HSE06 on r2SCAN geometries gives a Zn atom (bonded to 4 O; 3.89 Å from the defect) at two interstitial H from a split H2 (charge 0; as one H on metal and a hydroxyl; the metals nearest to either H are Zn at 1.6 Å, Zn at 2.4 Å, Zn at 2.5 Å, In at 2.6 Å and In at 2.7 Å) in amorphous In-Zn oxide (In:Zn = 1:5) (remark: such values missed their lab check; a learned potential made the glass; includes a lasting rearrangement of the glass; the sign means little, as η is near 1) a zinc-67 quadrupolar coupling C_Q of 12.5 MHz.
LAK on r2SCAN geometries predicts that a Ga atom (bonded to 4 O at 1.82 to 1.88 Å) in amorphous Ga-Zn oxide (Ga:Zn = 1:5) (defect-free, quenched sample 4) (remark: such values missed their lab check; a learned potential made the glass) has a ⁷¹Ga quadrupole coupling C_Q (eQV_zz/h) of 9.7 MHz.
optB86b-vdW on r2SCAN geometries predicts that a chromium substitutional on silicon in orthorhombic TiSi (Pnma, No. 62) (remark: not checked against measurements) has a Cr impurity formation energy, referenced to bulk Cr and bulk Si of 2.39 eV.
ωB97M-V/SMD//B3LYP-D4 predicts that the aqueous cleavage of the Si-O bond of SiH(SiH3)2-OH (a cluster model of silicon) by OH⁻ (3 additional explicit water molecules, 1 M etchant, associative mechanism) (remark: this method missed its lab check) has a ΔG‡(25 °C, largest rise from reactants or any earlier minimum) of 48.4 kJ/mol, a log10 k (Eyring, per bond, k in s⁻¹, 25 °C, 1 M etchant) of 4.3 and a log_10 of the per-bond second-order Eyring rate constant (M⁻¹ s⁻¹) at 25 °C in the dilute limit of 6.7.
RPBE//rev-vdW-DF2 gives CH3CH2OH* → CH3CHOH* + H* on Ru(0001) precovered with 9.8 CO/nm² (periodic surface cell of 1.02 square nanometres) (remark: includes a transfer of charge that depends on the cell, and is probably overstated; the barrier may be too high, as the path starts above the reactants' lowest state) a reverse activation barrier from the separately adsorbed products of 1.80 eV.
HSE06 ΔSCF on r2SCAN+rVV10 geometries predicts that a C atom (in C4H10AlO; bonded to 3 H and Al) of the adsorbed product of the step AlMe2(OiPr) → AlMe(OiPr)* + Me* on bare β-Si3N4(0001) (coverage 0.67 per nm²) (remark: not checked against measurements; the surface is metastable, as it has a lower form; the product may have lower forms) has a C 1s core-level shift with respect to C bound to 3 H and Al in gaseous dimethylaluminum isopropoxide of -0.71 eV.
rev-vdW-DF2 predicts that the elementary step CH3C(C)CH2* → CH2C(C)CH2* + H* on D0₂₃-type ZrAl3(110) with Al termination (remark: this method missed its lab check) has an Ea from the adsorbed reactant of 1.10 eV.
PBEsol on HSE06 geometries gives a zirconium substitutional on yttrium in cubic Y2O3 (charge 0, spin 1/2, on the Y site with 6 O at a mean 2.28 Å, about C3 symmetry, nucleus: O with 1 Zr at 2.17 Å and 3 Y at 2.26 to 2.32 Å, 2.17 Å from the atom with the most spin, mean of 3 alike) a ¹⁷O hyperfine coupling (Axx + Ayy + Azz)/3 of -6.87 MHz, an anisotropic ¹⁷O hyperfine coupling constant b (A∥ = a + 2b) of -2.99 MHz, a CQ(¹⁷O) of -0.81 MHz and an atomic spin population (Voronoi partitioning) of 0.052 electrons.